{"formula": "cinnabar-type HgTe", "xc": "DFT (r2SCAN)", "electron DOS mass [m0]": 0.39, "valence-band DOS effective mass [m0]": 0.90, "average hole effective mass (r2SCAN) [m0]": 0.85, "minimum CB to CB+1 separation ΔE_min around the CBM [eV]": 1.58, "m*_e along the lightest axis [m0]": 0.22, "m*_e along the heaviest axis [m0]": 0.42, "observed": "HgTe (F-43m): hole mass = 0.5 m_e; HgTe (zincblende, F-43m): electron mass = 0.03 m_e (300 K, density-of-states)"}